First-principles data

We ran AM05 on SrH$_{2}$GeO$_{2}$BrCl (Cm) and found that its calculated band gap is 2.7 eV. When TiCuAg (P6$_{3}$/mmc) is calculated with HSE06, the calculated band gap is 0.0 eV. When ordered In$_{0.5}$Ga$_{0.25}$Al$_{0.25}$P$_{0.5}$As$_{0.5}$ (Cm) is calculated with HSE06, the calculated band gap is 1.4 eV. We ran HSE06 on AgBaIrH6 (F-43m) and found that its calculated band gap is 4.4 eV.